formula, space group, system, functional, result
SnSeTe(1 1 0), C2/m, 15.1 Å film, DFT (r2SCAN), electronic density of states near the Fermi level (within about 0.2 eV) 0.319 states/eV per atom
Sc2Mo2C3, C2/m, "(001) surface, 5.2 Å film", DFT (r2SCAN), electronic density of states near the Fermi level (within about 0.2 eV) 0.644 states/eV per atom
Ba2VO4, I4/mmm, "(001) surface, 19.9 Å film", DFT (PBEsol), electronic density of states near the Fermi level (within about 0.2 eV) 0.420 states/eV per atom; near-E_F spin polarization 83.72 %; largest local spin magnetic moment μ_spin 0.626 μB
Ti-Ru-Rh-Zn compound TiRuRhZn, -, "(110)-oriented slab, about 9 Å thick", DFT (r2SCAN), electronic density of states near the Fermi level (within about 0.2 eV) 0.585 states/eV per atom
Sc-Ru-Bi compound ScRu2Bi, -, "(110)-oriented slab, about 9 Å thick, with Cu for the outermost Ru", DFT (r2SCAN), electronic density of states near the Fermi level (within about 0.2 eV) 0.337 states/eV per atom
Mo-Cu compound MoCu4, I4/mmm, "(1 1 0) slab, 5.4 Å film", SG4, electronic density of states near the Fermi level (within about 0.2 eV) 0.757 states/eV per atom
BaCu4P2, C2/m, -, hybrid DFT (HSE06), electronic density of states near the Fermi level (within about 0.2 eV) 0.287 states/eV per atom
Zr6MoRh, I4/mmm, "(100) surface, 11.6 Å film", DFT (r2SCAN), electronic density of states near the Fermi level (within about 0.2 eV) 1.089 states/eV per atom